## (100) silicon with a 2×1 dimer reconstruction and every dimer atom singly H-terminated, etch step F2(g) → F (on a further Si) + F (on a further Si), with the surface's Si-Si parted (the first reaction of F2 near the C-Si dimer bond of (*Si)2(*SiH)CH; C in place of the reacting Si atom), 1.18 nm² surface cell
r2SCAN+rVV10 results
remark: its k-points omit Γ, so the gap may be too wide
pre-reaction highest occupied energy level of the slab with respect to vacuum: -5.20 eV
slab conduction band minimum (CBM) including surface states, relative to vacuum, before reaction: -3.55 eV

## the aqueous cleavage of the Si-N bond of Si(NH2)2F-NHSiH3 (a cluster model of silicon nitride) by F⁻ with NH4⁺, 3 further explicit waters, etchant at 1 mol/L, its parts already together, associative path
r2SCAN-D4/SMD//B3LYP-D4 results
remark: this method missed its lab check
ΔG(separated reactants → product complex) at 25 °C: -70.4 kJ mol⁻¹

## a-Si3N4 slab terminated by NH2 (4.3 nm⁻²) and NH (4.3 nm⁻²), RuO4 adsorbed on a full inhibitor layer of butyltrihydroxysilane (bound by Si(nBu)(OH)3 + NH2* → SiC4H11O3* + NH3; 3.4 per nm²), less one molecule per cell,, 1.16 nm² supercell
r2SCAN+rVV10 results
remark: one patch of a glass that a learned potential made; the reference layer relaxed to a lower form; the slab has a lower form
closest approach of the molecule's O to any inhibitor H atom: 2.26 Å
vertical distance of the precursor's Ru above the undisturbed layer's highest heavy atom: -3.1 Å
net Bader charge of the adsorbed molecule: -0.10 e

## tetragonal TaP (I41md, tetragonal), isolated [100] nanowire with a diameter of 1.2 nm, made, 24-atom Ta12P12 repeat unit
r2SCAN results
fraction of bulk bonds broken in the ideal cut (bond cutoff 3.03 Å): 18 %
undercoordinated atom fraction (as cut, before relaxation): 50 %

## a-In–Ga–Zn–O with cation ratio In:Ga:Zn = 3:1:2, O atom (neighbours Zn at 1.95 Å (which has 4 O), In at 2.04 Å (5 O), In at 2.08 Å (5 O); 3.53 Å from the defect) at an O vacancy holding one H (charge -1; as H on metal; the missing O was bonded to 1 In, 1 Ga and 2 Zn; nearest metals Zn at 1.9 Å, Ga at 1.9 Å, Zn at 2.4 Å, In at 3.2 Å and Ga at 3.4 Å)
HSE06 ΔSCF on r2SCAN geometries results
remark: not checked against measurements; a learned potential made the glass; it may ionize in a larger cell; metals trap two of the electrons, and in HSE06 such forms are almost never as stable as charge +1; without the cell's charged background, about 0.2 eV higher per unit of positive charge
O 1s binding energy relative to the average for oxygen in the defect-free film: -0.54 eV

## bare Mo(110), etch step HF(g) → F (on 3 Mo) + H (on 3 Mo) (HF breaking its H-F bond), 1.12 nm² cell
r2SCAN+rVV10 results
remark: not checked against measurements
forward activation barrier starting from the adsorbed reactant: 0.12 eV
energy of the TS referenced to the separated reactants: -0.29 eV
reverse activation barrier, E_a,rev: 1.98 eV

## subsurface P interstitial in Al3Sc(111) (Al/Sc termination), P areal density 1.1 nm⁻², energetically preferred site in the top 2.15 Å of the solid
rev-vdW-DF2 results
remark: a host atom moved far off its site; metastable, as a structure with a displaced host atom lies over 1 eV lower
lowest of the three vibrational frequencies of P (host atoms fixed): 221 cm⁻¹
wavenumber ν̃ of the second highest of three localised phosphorus vibrations in a static lattice: 234 cm⁻¹
vibrational wavenumber of P in the frozen host (highest of its three modes): 324 cm⁻¹

## fault with slip vector ½ × 1/6[11-2] on (111) in a random fcc Ag0.917Zn0.083 alloy, local composition same as the bulk alloy (unsegregated)
r2SCAN results
remark: rough
expansion normal to the fault plane: 0.05 Å

## gas-phase reaction Pt(acac)2 + AlH3 → PtH(acac) + AlH2(acac), acac: acetylacetonate
ωB97X-D3(BJ) results
entropy of activation at 298 K and 1 bar (singlet pathway, from separated reactants): -144.0 J/(mol K)
zero-point energy of the singlet transition state relative to the separated reactants: 6.4 kJ mol⁻¹

## aqueous complexation reaction [Ru(H2O)6]³⁺ + CH3O3S⁻ = [Ru(CH3O3S)(H2O)5]²⁺ + H2O, ligand, in any protonation state: methanesulfonate
ωB97M-V/SMD//B3LYP-D4 with no outer waters results
remark: this method missed its lab check; the method's mean absolute error on like measurements is 8.1 log units
log10 K_assoc at T = 25 °C: 6.3
ΔG°_rxn(25 °C): -35.8 kJ mol⁻¹

## 7-atomic-layer N-terminated rock-salt TaN(111) interlayer between two C11b-type MoSi2(110) slabs, stack listed bottom to top, 3:7:3 surface unit cells, maximum strain 3.3%, twist between close-packed rows of successive crystals 19° then 19°
r2SCAN results
remark: an idealized interface
net Bader charge per unit area on the bottom MoSi2 layer: 6.1 e/nm²
electrons lost per unit area by the TaN (Bader analysis, negative if gained): -12.2 e/nm²
net Bader charge per unit area on the top MoSi2: 6.1 e/nm²

## polar orthorhombic (Pca21) Hf0.5Zr0.5O2 with Al on 6.25% of the cation sites and compensating vacancies on 1.56% of the O sites, (001) film at +1% biaxial strain, one quasi-random Hf15Zr15Al2O63 cell
PBEsol results
remark: not checked against measurements
cell parameter a: 5.283 Å
unit-cell edge b: 5.065 Å
lattice constant c: 5.016 Å

## amorphous oxide of Ga and Zn in the atomic ratio 1:2, Ga atom (with a share of the trapped electrons; neighbours O at 1.88, 1.89 and 1.96 Å; nearest metal Zn at 2.46 Å; 2.29 Å from the defect) at interstitial H (charge -1; as a hydroxyl; nearest metals Ga at 2.3 Å, Zn at 2.3 Å, Zn at 2.4 Å, Zn at 2.6 Å and Zn at 2.7 Å)
r2SCAN ΔSCF results
remark: not checked against measurements; a learned potential made the glass; metals trap two of the electrons, and in HSE06 such forms are almost never as stable as charge +1; includes a lasting rearrangement of the glass; without the cell's charged background, about 0.2 eV higher per unit of positive charge
Ga 2p binding energy relative to the average for gallium in the defect-free film: -0.62 eV

## wurtzite CoO(0001) with 5.7 bridging OH per nm² (a model of cobalt's native oxide), reaction Hf(OiPr)4 → Hf(OiPr)3* + OiPr* (Hf(OiPr)4 = tetraisopropoxohafnium), 1.40 nm² cell, gas at 10 Pa
transition-state theory on optB88-vdW//r2SCAN+rVV10 results
remark: r2SCAN+rVV10 missed its lab check on sticking probabilities; includes a rearrangement of the surface; the product can fall back, so it assumes a further step that takes 1 s; the saddle may be that of another motion; this method nearly closes the oxide's gap; with estimated vibrations
log10 of the net turnover frequency in s⁻¹ at 150 °C, neglecting competing reactions: -3.0
log10 of the net turnover frequency in s⁻¹ at 250 °C, neglecting competing reactions: -2.4
log10 of the net turnover frequency in s⁻¹ at 350 °C, neglecting competing reactions: -2.0
log10 of the net turnover frequency in s⁻¹ at 450 °C, neglecting competing reactions: -1.7

## 2H-WSe2, Ag interstitial defect
DD-RSH-CAM results
remark: a lower state may be missing; a less sure level; may be too deep; less sure for a partly filled d or f shell; this method missed its lab check
E(0/+) - E_VBM: 1.33 eV
E_CBM - E(0/+): 0.18 eV

## interstitial nitrogen within the layer of free-standing single-layer 2H-MoTe2
rev-vdW-DF2 results
remark: the same atoms are lower as another defect; not checked against measurements
binding energy of the free neutral atom to the sheet (positive if bound): 3.33 eV

## V_O with 2 N substituting for 2 adjacent O, near the amorphous HfO2/amorphous InGa3Zn2O8 interface, a-HfO2 side of interface 1, d = 0.2 Å
HSE06 results
remark: one site in one model; one charge is only metastable; the glass itself may hold the carrier; includes a wider rearrangement of the stack; this method missed its lab check
thermodynamic transition level ε(+2/+1) relative to the valence band maximum of amorphous InGa3Zn2O8: 3.44 eV

## gaseous Ga(NH2)
ωB97M-V//PBE0-D3(BJ) results
ground-spin-state multiplicity: 1

## a single Mo adatom on Ta(110) with Ni in a quarter of its top layer
r2SCAN+rVV10 results
remark: not checked against measurements; the slab's magnetism may be an artefact; the added element's arrangement is assumed
ΔE_hop, easy direction: 1.636 eV
energy barrier for the exchange mechanism with a surface atom: 0.246 eV

## SiO2(101) (α-cristobalite, single SiOH: 4.9 nm⁻²), Cl atom (in Cl3GaHHfO2; bonded to Hf; one of 3 alike) of the adsorbed product of the step Ga-O-H* + HfCl4 → Ga-O-HfCl3* + HCl (earlier: GaMe3 binds at O-H and loses Me as CH4, then H2O replaces the grafted group's Me with OH, releasing CH4 (twice)), adsorption density 0.61 nm⁻²
PBEsol ΔSCF on r2SCAN+rVV10 geometries results
remark: its lab check passed, but had no case like this; the product may have lower forms
Cl 2p3/2 binding energy (referenced to the vacuum level of the adsorbate-free surface, calibrated to one measured line): 204.33 eV

## V_O defect in the interface region of a-HfO2 on a-InGaZn4O7, 6.7 Å into the amorphous InGaZn4O7 from interface 1, total charge 0, reaction: the O vacancy + H2 → 2 H on its cations
r2SCAN + transition-state theory with a kT/h prefactor results
remark: one path at one site in one model; not checked against measurements
log₁₀ of the forward reaction rate (s⁻¹) including zero-point energy at 125 °C: -4.6
log₁₀ of the forward reaction rate (s⁻¹) including zero-point energy at 400 °C: 2.8
base-10 logarithm of the reverse rate constant (s⁻¹) including zero-point energy at 125 °C: 5.2
base-10 logarithm of the reverse rate constant (s⁻¹) including zero-point energy at 400 °C: 8.6

## Si3H8 dissociation into SiH3SiH2 and SiH3 on the Si-terminated (011) surface of PtSi (lattice axes b < a < c)
RPBE//rev-vdW-DF2 results
TS energy vs. gas-phase reactant: 1.15 eV

## gas-phase dissociation TaMeCl4 → TaCl4 + CH3
B2GP-PLYP-D3(BJ)//ωB97X-D3(BJ) results
remark: not checked against measurements
bond cleavage energy at 0 K: 2.39 eV

## protonolysis reaction WOF4(g) + N2H4(g) → WO(NH2NH)F3(g) + HF(g)
ωB97X-D3(BJ) results
change in entropy from reactants to products at 298 K and 1 bar: -17.3 J/(mol K)
vibrational zero-point term in Δ_rH: -8.1 kJ mol⁻¹

## the reaction WOCl4* + Al* → WOCl3* + AlCl* on W(110)
rev-vdW-DF2 results
remark: the barrier may be too low, as DFT didn't follow the whole path
d(W–Cl) at the transition state for the bond being cleaved: 2.47 Å
r(Cl···Al) of the newly forming bond in the transition structure: 2.97 Å
modulus of the imaginary harmonic frequency of the transition structure on a rigid slab: 63 cm⁻¹
total net Bader charge of the adsorbed species in the TS geometry: -1.40 e
E_ZPE(TS) − E_ZPE(IS): -0.02 eV

## bare alpha-Al2O3 (0001), surface Al atom (bonded to 5 O; 0.7 Å below the adsorbate-free surface's top heavy atom) beside reacted InMe3 (split into CH3In (on O) and 2 × CH3 (on Al)), adsorption density 0.73 nm⁻²
HSE06 ΔSCF on r2SCAN+rVV10 geometries results
remark: its lab check passed, but had no case like this; other products may be lower
Al 2p3/2 CLS relative to the substrate component: -0.12 eV

## single Rh adatom on Rh(111) with I preadsorbed at 4.0 × 10¹⁴ atoms/cm², surface cell area 1.01 nm²
RPBE//rev-vdW-DF2 results
remark: the same calculation in rev-vdW-DF2 missed its lab check on clean surfaces
formation energy against Rh(s): 1.03 eV
change in adsorption energy relative to the clean surface (positive = weaker binding): -0.33 eV

## w-Zn0.67Mg0.33O containing uncompensated V_O at 2.08% of the O sites, zero pressure, single Zn32Mg16O47 SQS realization, lowest switching path found with all atoms free to move independently, 48 f.u.
LDA results
remark: not checked against measurements; its saddle is one of uniform reversal
polarization reversal barrier: 56.0 meV per formula unit

## isolated system of one neutral molybdenum atom and one neutral lanthanum atom, lowest-lying state found, classical elastic scattering, repulsive part of the interaction, vs. relative kinetic energy
scalar-relativistic CCSD(T) results
remark: not checked against measurements; less sure, as one determinant describes the pair poorly
momentum-transfer cross section at 300 eV: 3.48 Å²
momentum-transfer cross section at 1000 eV: 1.96 Å²
momentum-transfer cross section at 3000 eV: 1.06 Å²

## interstitial B at the (112)[1-10] symmetric tilt grain boundary in C11b MoSi2, one segregated atom for every 0.82 nm² of boundary
RPBE results
remark: not checked against measurements
Rice-Wang embrittlement energy per solute atom, signed negative for embrittlers and positive for cohesion enhancers, solute at its lowest-energy site on either fracture surface: -0.54 eV

## amorphous oxide of In and Zn in the atomic ratio 1:1, O atom (neighbours Zn at 1.90 Å (which has 4 O), Zn at 1.96 Å (4 O), In at 2.18 Å (5 O), In at 2.44 Å (6 O); 1.56 Å from the defect) at an O vacancy (charge +2; the missing O was bonded to 3 In and 2 Zn; nearest metals In at 2.0 Å, In at 2.4 Å, Zn at 2.5 Å, Zn at 2.7 Å and In at 2.7 Å)
HSE06 on r2SCAN geometries results
remark: such values missed their lab check; a learned potential made the glass
nuclear quadrupole coupling constant C_Q of ¹⁷O: 1.48 MHz
η (EFG): 0.43

## reaction of [Cu(C2H6O7P2)(H2O)3] with H2O in water to give [Cu(C2H5O7P2)(H2O)4]⁻ and H⁺, ligand, in any protonation state: 1-hydroxyethane-1,1-diphosphonate
LC-ωPBE-D3(BJ)/SMD//B3LYP-D4 with no outer waters and a literature proton hydration energy results
remark: the same calculation in ωB97M-V/SMD missed its lab check; the method's mean absolute error on like measurements is 4.1 log units
acid dissociation exponent at 25 °C: 10.5